Calculated properties

MgPb2TeO6 in Fm-3m | r2SCAN | lowest optical phonon frequency at Γ (imaginary shown as negative) -103.7 cm⁻¹
Sc2InN3 in P-3m1, +2% uniaxial strain along [0001], other dimensions held | r2SCAN | lowest optical phonon frequency at Γ (imaginary shown as negative) 113.9 cm⁻¹ | direction-averaged optical dielectric constant 8.464 | static refractive index n(0) averaged over directions 2.909 | refractive index difference n_e − n_o -0.014
L12 Ni3Ge in Pm-3m | MACE-MPA-0 (machine-learned potential) | lowest optical phonon frequency at Γ (imaginary shown as negative) 152.1 cm⁻¹
Li5SbO5 in C2/m | LDA | lowest optical phonon frequency at Γ (imaginary shown as negative) 153.4 cm⁻¹
ordered RuGe0.25Si0.75 in R3 | PET-OMAD-S (machine-learned potential) | lowest optical phonon frequency at Γ (imaginary shown as negative) 132.8 cm⁻¹
chalcopyrite-type NaPN2, -0.8% isotropic strain within the (001) plane | PBEsol | lowest optical phonon frequency at Γ (imaginary shown as negative) 150.1 cm⁻¹ | direction-averaged optical dielectric constant 4.035 | static refractive index n(0) averaged over directions 2.009 | refractive index difference n_e − n_o -0.003
BiTeF in P6_3mc | PET-MAD-S 1.6+D3(BJ) (machine-learned potential) | lowest optical phonon frequency at Γ (imaginary shown as negative) 12.30 cm⁻¹
SbB3O6 in C2 | LDA | lowest optical phonon frequency at Γ (imaginary shown as negative) 148.0 cm⁻¹
Co3Pt in Pm-3m | r2SCAN | lowest optical phonon frequency at Γ (imaginary shown as negative) 116.7 cm⁻¹
K2ZrMoO6 in P4/mmm | PET-OMat-S (machine-learned potential) | lowest optical phonon frequency at Γ (imaginary shown as negative) -294.5 cm⁻¹
SnO2 in P3221 | PET-OMAD-S+D3(BJ) (machine-learned potential) | lowest optical phonon frequency at Γ (imaginary shown as negative) 107.4 cm⁻¹
In2CS in P3m1, -1% isotropic strain within the (0001) plane | PBEsol | lowest optical phonon frequency at Γ (imaginary shown as negative) 63.72 cm⁻¹
ordered Zn2Ge0.5Si0.5O4 in P3m1 | SevenNet-0 (machine-learned potential) | lowest optical phonon frequency at Γ (imaginary shown as negative) 12.11 cm⁻¹
FeRu in P4/mmm, uniaxial [100] strain of +1% | PBE (remark: doubtful) | lowest optical phonon frequency at Γ (imaginary shown as negative) 104.4 cm⁻¹
MoCo2 in Fd-3m | MACE-MPA-0 (machine-learned potential) | lowest optical phonon frequency at Γ (imaginary shown as negative) 21.74 cm⁻¹
Ti2HgN2 in P4mm | PET-OMAD-S (machine-learned potential) | lowest optical phonon frequency at Γ (imaginary shown as negative) -30.11 cm⁻¹